Calculated properties

vdW-DF-cx predicts that La2PtI2 (space group #164) has a density of 7.01 g/cm³ and a states at Fermi level of 0.22 per eV per atom.

r2SCAN gives Re2Os5B4 (space group #166) a density of 18.05 g/cm³, an energy above competing phases of 88 meV/atom, a cohesive energy of 7.48 eV/atom and a states at Fermi level of 0.38 per eV per atom.

r2SCAN predicts that SrPtIn4 (space group #63) has a density of 8.34 g/cm³, an energy above competing phases of -1 meV/atom, a cohesive energy of 3.46 eV/atom and a states at Fermi level of 0.32 per eV per atom.

r²SCAN+rVV10 gives KZnSb (space group #194) a density of 4.12 g/cm³, an energy above competing phases of -99 meV/atom and a cohesive energy of 2.30 eV/atom.

optB88-vdW gives Li7NdC2 (space group P4/mmm) a density of 1.83 g/cm³ and a states at Fermi level of 0.53 per eV per atom.

r2SCAN gives FeS (space group P42/mmc) a density of 4.04 g/cm³ and a cohesive energy of 4.28 eV/atom. Experiment gives FeS (NiAs type, P63/mmc) a cohesive energy of 4.14 eV per atom. Experiment gives FeS (hexagonal) a density of 4.84 g/cm³.

r2SCAN gives B2O3 (space group #9) a density of 3.22 g/cm³, an energy above competing phases of 88 meV/atom and a cohesive energy of 6.64 eV/atom. As measured, B2O3 (amorphous, vitreous) has a density of 1.8766 g/cm³ (273 K). As measured, B2O3 (phase not stated) has a cohesive energy of 6.467 eV per atom (heats of formation).

r²SCAN+U gives AgHgMo2F16 (space group P-1) a density of 4.14 g/cm³ and an energy above competing phases of 53 meV/atom.

r2SCAN gives SrAlSbTe4 (space group #51) a density of 4.87 g/cm³, an energy above competing phases of 131 meV/atom, a cohesive energy of 3.14 eV/atom and a states at Fermi level of 0.18 per eV per atom.

r2SCAN predicts that GdGa2 (space group P42/mmc) has a density of 7.72 g/cm³, an energy above competing phases of 8 meV/atom, a cohesive energy of 3.97 eV/atom and a states at Fermi level of 0.46 per eV per atom.

PBE predicts that Be2(HPO3)(H2PO2)2·H2O (space group #1) has a density of 1.44 g/cm³, an energy above competing phases of 17 meV/atom and a cohesive energy of 4.43 eV/atom.

r2SCAN predicts that La2Zn17 (space group #166) has a density of 7.46 g/cm³, an energy above competing phases of -2 meV/atom, a cohesive energy of 2.03 eV/atom and a states at Fermi level of 0.21 per eV per atom.

r2SCAN predicts that CaZrSiO5 (space group #2) has a density of 3.89 g/cm³, an energy above competing phases of 18 meV/atom and a cohesive energy of 6.76 eV/atom.

r2SCAN predicts that ReC (space group P-6m2) has a density of 16.49 g/cm³, a cohesive energy of 7.39 eV/atom and a states at Fermi level of 0.362 per eV per atom.

PBE gives half-Heusler VCoSb a density of 7.79 g/cm³, an energy above competing phases of 18 meV/atom, a cohesive energy of 4.54 eV/atom and a states at Fermi level of 1.23 per eV per atom.

r²SCAN+rVV10 predicts that GdOCl (space group P4/nmm) has a density of 6.73 g/cm³, an energy above competing phases of -174 meV/atom and a cohesive energy of 6.28 eV/atom.

r²SCAN+rVV10 gives Na2O2 (space group P-62m) a density of 2.71 g/cm³, an energy above competing phases of -83 meV/atom and a cohesive energy of 3.23 eV/atom. Measurements on it find a density of 2.6 g/cm³ (hexagonal).

r2SCAN predicts that LiNbF6 (space group #148) has a density of 3.34 g/cm³, an energy above competing phases of -84 meV/atom and a cohesive energy of 5.04 eV/atom.

r²SCAN+U+rVV10 predicts that alpha-CrPO4 has a density of 3.46 g/cm³ and an energy above competing phases of 11 meV/atom.

r²SCAN+rVV10 predicts that NaCu2InI6 (space group #12) has a density of 5.23 g/cm³, an energy above competing phases of 28 meV/atom and a cohesive energy of 2.65 eV/atom.

r2SCAN gives CsCd4As3 (space group #166) a density of 5.91 g/cm³, a cohesive energy of 2.05 eV/atom and a states at Fermi level of 0.01 per eV per atom.

r2SCAN predicts that CsSbF6 (space group #148) has a density of 4.23 g/cm³ and a cohesive energy of 3.86 eV/atom.

r²SCAN+rVV10 gives Fr2TaOF5 (space group Cmc21) a density of 6.61 g/cm³ and an energy above competing phases of 9 meV/atom.

r2SCAN predicts that TlBa2LaCu2O7 (space group #25) has a density of 7.33 g/cm³, an energy above competing phases of -23 meV/atom and a cohesive energy of 4.95 eV/atom.